First-principles data

TbCo4Au (F-43m, #216) by PET-OMat-S (machine-learned potential) => B0 136 GPa
ZnTe (P-3m1, #164) by rev-vdW-DF2 => B0 24 GPa [experimental value: ZnTe (zincblende, F-43m): bulk modulus = 51 GPa]
SnPtTe4 (Imma, #74) by PET-OMat-S (machine-learned potential) => B0 26 GPa
ScRh4Ga3 (R-3m, #166) by HSE => B0 197 GPa
CuHgTlTe3 (Cm, #8), at the lattice parameters of CuHgInTe3 by MACE-MPA-0 (machine-learned potential) => B0 40 GPa
Ta2In (I4/mmm, #139) by GGA-PBEsol => B0 158 GPa
MgSn2Sb2 (R-3m), on the lattice of MgSn2As2 by GGA-PBEsol => B0 95 GPa
Ir5Sn2 (P4/mmm) by GGA-PBEsol => B0 214 GPa
CoCu3 (Pm-3m) by GGA-PBEsol => B0 179 GPa
Ir5GaAl4 (P4/mmm) by PET-OMat-S (machine-learned potential) => B0 224 GPa
LaSc6AlN8 (C2/m, #12) by PET-OMAD-S (machine-learned potential) => B0 184 GPa
MnAgGa2Te4 (I-42m, #121) by PET-OMat-S (machine-learned potential) => B0 35 GPa
Mn2Fe5Pd (Imm2, #44) by MACE-MPA-0 (machine-learned potential) (remark: not the ground state) => B0 127 GPa
Mg2Mn2S3Te (R3m, #160) by GGA-PBEsol => B0 54 GPa
W3Ge4 (I4/mmm) by GGA-PBEsol => B0 209 GPa
Ti2PtNiSi2 (R3m, #160) by GGA-PBEsol => B0 174 GPa
Ti2CoPtSi2 (R3m), on the lattice of Ti2CoNiSi2 by r²SCAN => B0 229 GPa
Hg3Zn5S6Te2 (P3m1) by GGA-PBEsol => B0 61 GPa
Fe7Cu (Fm-3m, #225) by EAM (force field) => B0 109 GPa
LiZnBN2 (I-4m2) by AM05+U => B0 98 GPa
CrMo3C2N2 (P-6m2, #187) by MACE-MPA-0 (machine-learned potential) => B0 386 GPa
TiMoN2 (P63/mmc) by GGA-PBEsol => B0 332 GPa
TiCo2Ge (Pm-3m, #221) by GGA-PBEsol => B0 190 GPa
Lu5Cu4Al (P4/mmm, #123) by r²SCAN => B0 82 GPa